DFT results

According to rev-vdW-DF2, SiF adsorbed on W(110) has a d(Si_ads–W_surf), shortest of 2.46 Å and a d(F–Si) in the adsorbate of 1.61 Å.